Simulation summary

Task: estimate the r²SCAN result for intermetallic CaNb$_6$Ga (Pm$\bar{3}$, no. 200).
Answer: net magnetization 0.00 μB/atom

Q: What does r2SCAN+rVV10 give for intermetallic BaMg$_3$Cd$_2$Bi$_4$ (P$\bar{3}$m1, no. 164)?
A: The net magnetization is 0.00 μB/atom.

Task: estimate the r2SCAN+rVV10 result for Y$_2$MnBBi (Cmce, no. 64).
Answer: net magnetization 0.34 μB/atom

Q: What does r²SCAN give for the nickel nitride Ni$_9$N (P321, no. 150) (remark: the magnetic order is undecided)?
A: The net magnetization is 0.42 μB/atom.

Q: What does r²SCAN give for the hafnium phosphide Hf$_3$P$_4$ (I$\bar{4}$3d, no. 220)?
A: The net magnetization is 0.00 μB/atom.

Q: What does r2SCAN+rVV10 give for the nickel bismuth nitride Ni$_3$BiN (Cmcm, no. 63)?
A: The net magnetization is 0.00 μB/atom.

Q: What does r2SCAN+rVV10 give for the bismuth zirconium tin sulfide Bi$_2$ZrSnS$_6$ (P2$_1$/m, no. 11)?
A: The net magnetization is 0.00 μB/atom.

Q: What does r²SCAN give for Y2CuO4 (I4/mmm)?
A: The net magnetization is 0.00 μB/atom.

Task: estimate the r²SCAN result for the tantalum nitride Ta$_4$N (C2/c, no. 15).
Answer: net magnetization 0.00 μB/atom

Task: estimate the r²SCAN result for the platinum gold phosphide Pt$_4$Au$_5$P (P$\bar{3}$m1, no. 164).
Answer: net magnetization 0.00 μB/atom

Q: What does PBE0 give for the calcium palladium rhodium fluoride Ca$_4$Pd$_3$RhF$_{16}$ (P$\bar{1}$, no. 2)?
A: The net magnetization is 0.00 μB/atom.

Q: What does r2SCAN+rVV10 give for TiAlAs2 (P63/mmc)?
A: The net magnetization is 0.00 μB/atom.

Q: What does r2SCAN+rVV10 give for Nb$_2$OTe$_2$ (P2$_1$/m, no. 11) (remark: the magnetic order is undecided)?
A: The net magnetization is 0.02 μB/atom.

Q: What does r²SCAN give for the magnesium hafnium zirconium oxide Mg$_2$HfZrO$_6$ (R3, no. 146)?
A: The net magnetization is 0.00 μB/atom.

Q: What does r²SCAN give for the cesium palladium fluoride CsPdF$_4$ (C2/c, no. 15)?
A: The net magnetization is 0.00 μB/atom.

Q: What does r2SCAN+rVV10 give for SbAsTe$_3$ (C2/m, no. 12)?
A: The net magnetization is 0.00 μB/atom.

Task: estimate the r2SCAN+rVV10 result for lead sulfide (PbS) (P6$_3$/mmc, no. 194).
Answer: net magnetization 0.00 μB/atom

Q: What does r²SCAN give for the potassium titanium telluride KTiTe$_2$ (P2/c, no. 13) (remark: the magnetic order is undecided)?
A: The net magnetization is 0.25 μB/atom.

Task: estimate the r2SCAN+rVV10 result for Cu$_5$BO$_3$Se (P1, no. 1).
Answer: net magnetization 0.00 μB/atom

Q: What does r²SCAN give for intermetallic CrGa (R$\bar{3}$m, no. 166)?
A: The net magnetization is 0.04 μB/atom.

Task: estimate the r²SCAN result for the barium gallium selenide Ba$_2$GaSe$_3$ (P2$_1$/c, no. 14).
Answer: net magnetization 0.00 μB/atom

Q: What does r²SCAN give for the calcium yttrium phosphide Ca$_2$YP (Immm, no. 71)?
A: The net magnetization is 0.05 μB/atom.

Q: What does r²SCAN give for the hafnium niobium oxide HfNb$_2$O$_5$ (P$\bar{1}$, no. 2) (remark: the magnetic order is undecided)?
A: The net magnetization is 0.06 μB/atom.

Q: What does r²SCAN give for ordered Sn$_{0.25}$Ge$_{0.25}$Si$_{0.5}$ (Cmcm, no. 63)?
A: The net magnetization is 0.00 μB/atom.

Task: estimate the GGA-PBEsol result for the hafnium manganese zinc carbide Hf$_2$Mn$_4$Zn$_3$C$_3$ (Cmcm, no. 63) (remark: the magnetic order is undecided).
Answer: net magnetization 0.00 μB/atom

Q: What does r²SCAN give for Ge$_2$MoN$_4$ (P6$_3$, no. 173)?
A: The net magnetization is 0.00 μB/atom.

Task: estimate the r²SCAN result for the hafnium molybdenum oxide HfMoO$_5$ (Pnma, no. 62).
Answer: net magnetization 0.00 μB/atom

Q: What does r²SCAN give for intermetallic FeCo$_2$Pd$_2$Pt (Amm2, no. 38)?
A: The net magnetization is 1.33 μB/atom.

Task: estimate the r2SCAN+U+rVV10 result for the cobalt tin niobium oxide CoSnNbO$_6$ (Pnc2, no. 30).
Answer: net magnetization 0.00 μB/atom

Q: What does r2SCAN+rVV10 give for Sn3Bi2 (C2/c)?
A: The net magnetization is 0.00 μB/atom.

Q: What does r²SCAN give for the radium manganese nitride RaMn$_2$N$_2$ (I4/mmm, no. 139)?
A: The net magnetization is 0.00 μB/atom.

Task: estimate the HSE result for the tin technetium oxide SnTc$_2$O$_6$ (P4$_2$/mnm, no. 136).
Answer: net magnetization 0.00 μB/atom